With r2SCAN, we obtain for the (011) face of monoclinic SrNb2O6 a surface energy σ of 0.97 J/m^2.
With r2SCAN, we obtain for the (111) surface of Fe6AlB2 (space group Immm) a surface energy σ of 2.14 J/m^2.
With r2SCAN, we obtain for the (01-11) face of NaAgGa2O4 (space group P-3m1) a surface energy σ of 0.93 J/m^2.
Calculations on the (001) face of BaAs2 (space group Pc) with r2SCAN+rVV10 (remark: may be polar) yield a surface energy σ of 0.65 J/m^2.
Calculations on the (101) surface of W2Si (space group Fddd) with r2SCAN+rVV10 yield a surface energy σ of 2.95 J/m^2.
With r2SCAN, we obtain for the (11-22) face of V6C2N (space group P-31m) a surface energy σ of 3.27 J/m^2.
Calculations on the (01-12) surface of In2Sb4Se9 (space group P-3c1) with r2SCAN+rVV10 yield a surface energy σ of 0.29 J/m^2.
Calculations on the (0001) face of Bi2Si3O9 (space group P6_3/m) with r2SCAN yield a surface energy σ of 0.47 J/m^2.
Calculations on the (001) face of Ba2LaO3 (space group Immm) with r2SCAN yield a surface energy σ of 0.48 J/m^2.
Calculations on the (100) face of Ti4Fe (space group I4/m) with r2SCAN yield a surface energy σ of 2.02 J/m^2.
With r2SCAN, we obtain for the (110) face of Ta7W5 (space group Cmmm) a surface energy σ of 3.25 J/m^2.
With r2SCAN, we obtain for the (110) face of D022 VNi3 (space group I4/mmm) (non-spin-polarized) a surface energy σ of 2.99 J/m^2.
With r2SCAN, we obtain for the (20-5) face of Fe3Pd8 (space group C2/m) a surface energy σ of 1.80 J/m^2.
Calculations on the (114) face of YPt5Al2 (space group I4/mmm) with r2SCAN yield a surface energy σ of 1.58 J/m^2.
With r2SCAN, we obtain for the (10-10) face of MgZn4S5 (space group P3m1) a surface energy σ of 0.52 J/m^2.
With r2SCAN, we obtain for the (10-12) face of Cd4Ta2O9 (space group P-3c1) a surface energy σ of 0.98 J/m^2.